Computed values

Calculations on an adlayer of cod on Rh(100) (1.16 nm² cell, cod: 1,5-cyclooctadiene) with r2SCAN+rVV10//rev-vdW-DF2 (remark: not checked against measurements) yield an average adsorption energy per adsorbate at a coverage of 0.9 nm⁻² (negative if bound) of -2.82 eV, an average adsorption energy per adsorbate at a coverage of 1.7 nm⁻² (negative if bound) of -2.77 eV and an average adsorption energy per adsorbate at a coverage of 3.4 nm⁻² (negative if bound) of -2.15 eV.
With rev-vdW-DF2, we obtain for NO-covered Al-terminated Ni₂Al₃(101̄1) (1.21 nm² cell) (remark: not checked against measurements; the surface itself rearranges; at best metastable in rev-vdW-DF2) an average adsorption energy per adsorbate at a coverage of 5.8 nm⁻² (negative if bound) of -3.85 eV.
Calculations on an adlayer of NO on Al/Ru-terminated RuAl(110) (1.01 nm² cell) with RPBE//rev-vdW-DF2 (remark: not checked against measurements; lies above a mixture of thinner and denser layers in rev-vdW-DF2) yield an average adsorption energy per adsorbate at a coverage of 14.8 nm⁻² (negative if bound) of -1.04 eV.